| Formula | Space group | System | Functional | Calculated bandgap energy [eV] |
|---|---|---|---|---|
| I₂Br | C2 | ε_[010] = +3%, uniaxial | rVV10 | 0.92 |